When beta-Sn3N4 in P63/m (+2% uniaxial strain along [0001]) is calculated with PBE, the strain-induced change in total energy is 4.391 meV per atom and the σ (uniaxial, tension positive) is 3.956 GPa. We ran PBEsol on K2In3Ga3 in R3m and found that its formation energy is 0.09 eV/atom.